Crystal & Theory & Remark & lg(k_fwd/s⁻¹) at 200 °C & lg(k_fwd/s⁻¹) at 300 °C & lg(k_fwd/s⁻¹) at 400 °C & log10(k_rev/s⁻¹) at 300 °C, per site at unit coverages \\
\hline
transfer of CH3CH(CH3)NC(CH2)NCH(CH3)CH3 from adsorbed Co(CH3CH(CH3)NC(CH2)NCH(CH3)CH3) onto the Si-terminated CoSi2(111) surface leaving Co as an adatom & harmonic transition-state theory on RPBE//rev-vdW-DF2 & the saddle has no imaginary mode on a rigid slab; DFT didn't follow the whole path; the saddle is mainly another motion than the bond's breaking & 4.9 & 6.4 & 7.4 & 5.2 \\